formula & case & functional & remark & harmonic frequency ω [cm^-1] \\
\hline
hydroxylated α-cristobalite SiO2(101) (single silanols, 4.9 OH/nm²) & band of the Hf-O stretch of O bonded to Hf and Mg (mixed with the Mg-O stretch of O bonded to Hf and Mg; one mode per cell) at the reacting site after the step Mg-O-H* + HfCl4 → Mg-O-HfCl3* + HCl (earlier: MgCp2 binds at O-H and loses Cp as CpH, then H2O replaces the grafted group's Cp with OH, releasing CpH), cell area 1.6 nm² & DFT-PBEsol & such values missed their lab check in r2SCAN+rVV10; the product may have lower forms & 916 \\